First-principles data

| Crystal | Space group | Method | Remark | Result |
|---|---|---|---|---|
| monoclinic Al1 Cu8 Ga2 | C2/m, no. 12 | r2SCAN | - | CIELAB lightness L* 82; colour parameter a* 5; CIELAB b* 4; CIELAB chroma 7 |
| rhombohedral Ag2 Au4 Ca1 Sn1 | R-3m, no. 166 | r2SCAN | elastically unstable | volumetric mass density 12.3 g/cc |
| orthorhombic Al2 Lu1 Ni1 | Cmcm, no. 63 | r2SCAN | - | EFG V_zz (Lu) -17.6 ×10²¹ V/m²; η of the EFG at Lu 0.78; magnitude of C_Q(Lu) 1486 MHz; highest pure quadrupole resonance frequency of lutetium 298 MHz; EFG V_zz (Ni) 2.80 ×10²¹ V/m²; η of the EFG at Ni 0.18 |
| InTaF6 | R-3m | r2SCAN | - | nearest-neighbour Ta–F distance 1.91 Å; nearest-neighbour In–F distance 2.91 Å |